| formula | space group | system | functional | phononic part of the thermal conductivity for heat flow along the crystallographic a axis [W/m·K] | LTC along the b-axis [W/m·K] | lattice thermal conductivity κl in the c direction [W/m·K] |
|---|---|---|---|---|---|---|
| Ba2InAlSe5 | Cmc21 | at 300 K | r2SCAN+rVV10 | 1.5 | 0.56 | 0.78 |